1. intermetallic Nb2FePtSn2 in I-42d, No. 122: DFT-HSE06 computed largest spacing between adjacent energy levels near the Fermi level 1.106 eV, computed electronic gap between occupied and empty levels 1.106 eV
2. NbNiGe (niobium nickel germanide) in Pnma, No. 62, (010) surface, film thickness 3.7 Å: DFT-r2SCAN work function Φ 4.4 eV
3. CaAg4P2 (calcium silver phosphide) in P42/mnm, No. 136, (001) surface, film thickness 6.1 Å: PET-OMat-S (machine-learned potential) surface energy γ 0.7 J m-2
4. intermetallic HfTa5W6 in C2/m, No. 12, neutral tantalum-site vacancy (VTa) (site 2 of 3), pure-element reservoirs, 24-atom supercell: DFT-HSE06 (remark: doubtful: it includes the strain energy of another functional's geometry) formation enthalpy 5.3 eV
5. MnCu2Zn6 in C2/m: DFT-r2SCAN (remark: not the ground state) electronic density of states near the Fermi level (within about 0.2 eV) 0.329 states/eV per atom, spin polarisation near the Fermi level -27.98 %, largest on-site spin moment 3.862 μ_B
6. Ti2TaAlIr4Co8 in Fmm2, No. 42: GAM electronic density of states near the Fermi level (within about 0.4 eV) 1.051 states/eV per atom, spin polarisation near the Fermi level -59.82 %, largest on-site spin moment 1.436 μ_B
7. intermetallic NbIr in Pmma, No. 51, hafnium at the niobium position (HfNb) (site 1 of 2), site fraction 1/12: DFT-HSE06 substitutional energy -0.3 eV
8. intermetallic Fe4PtPd3 in Cmmm, No. 65, neutral palladium-site vacancy (VPd) (site 2 of 3), pure-element reservoirs, 32-atom supercell: PET-OMat-S (machine-learned potential) formation enthalpy 2.2 eV